First-principles data

Within DFT-r2SCAN, BiPdSbO6 [P-31c] is found to have an average Bader volume of Bi of 17.7 Å3, an average Bader volume of Pd of 10.9 Å3, an average Bader volume of Sb of 9.1 Å3 and an average Bader volume of O of 13.5 Å3. LiLaHf2N4 [Cmcm] was studied in DFT-r2SCAN, where its average Bader volume of Li equals 2.4 Å3, its average Bader volume of La equals 18.0 Å3, its average Bader volume of Hf equals 10.7 Å3 and its average Bader volume of N equals 14.1 Å3.